{"compound": "the reaction Si2H6* → 2 SiH3* on Ir(111) precovered with 1.9 acac per nm²", "system": "1.61 nm² cell, acac: acetylacetonate", "method": "r2SCAN+rVV10//rev-vdW-DF2", "remark": "not checked against measurements; an adsorbed state may be short-lived; only a state on top of the layer, and a chemisorbed one may have been missed; it may split as it lands; a bond is so stretched that an adsorbate may be little more than its pieces", "ΔE of reaction with adsorbates at infinite separation [eV]": -4.51}
{"compound": "clean Ru(0001) surface", "system": "reaction [C4H10O3P]H* + Hf(NMe2)4 → [C4H10O3P]Hf(NMe2)3* + HNMe2 (Hf(NMe2)4 = tetrakis(dimethylamido)hafnium) at a full inhibitor layer of butylphosphonic acid (bound by BuPO3H2 → PC4H10O3* + ½ H2; 5.7 per nm²), less one molecule per cell,, surface cell area 1.57 nm²", "method": "rev-vdW-DF2//r2SCAN+rVV10", "remark": "not checked against measurements; a chelated product may be lower; a product has no bond to the surface, and might desorb; the reference layer relaxed to a lower form; the separated products may be too high", "reaction energy between isolated reactants and isolated products [eV]": -0.12}
{"compound": "reaction Mo((CH3)3CN)2(CH3)Cl* + H* → Mo((CH3)3CN)2Cl* + CH4* on Mo(110)", "method": "r2SCAN+rVV10//rev-vdW-DF2", "remark": "this method puts whole depositions too far uphill; a ligand is bound by another atom than usual", "ΔE of reaction with adsorbates at infinite separation [eV]": 0.73}
{"compound": "the reaction RhCl(PF3)* → RhCl* + PF3* on Rh(111) precovered with 4.0 I per nm²", "system": "1.01 nm² cell", "method": "RPBE//rev-vdW-DF2", "remark": "this method puts whole depositions too far uphill", "ΔE of reaction with adsorbates at infinite separation [eV]": 0.08}